Computed values

With r2SCAN on HSE06 geometries, we obtain for a Ga substitutional adjacent to an In substitutional in silicon (charge -1, spin 1/2, about C3v symmetry, nucleus: Si with 4 Si at 2.34 to 2.36 Å, 6.19 Å from the atom with the most spin, mean of 3 alike) (remark: the isotropic part lacks core polarization) an isotropic hyperfine interaction with the ²⁹Si nucleus of -16.1 MHz and an anisotropic ²⁹Si hyperfine constant b (A∥ = a + 2b) of -3.17 MHz.
With HSE06 hybrid DFT, we obtain for a substitutional W impurity at the Si site in 4H-silicon carbide (#186) (4H polytype, charge -1, spin 3/2, on the hexagonal site of Si, about C3v symmetry, nucleus: Si with 4 C at 1.85 to 1.90 Å, 3.11 Å from the atom with the most spin, mean of 6 alike) (remark: the isotropic part lacks core polarization) an isotropic hyperfine interaction with the ²⁹Si nucleus of -17.1 MHz and an anisotropic ²⁹Si hyperfine constant b (A∥ = a + 2b) of -0.90 MHz.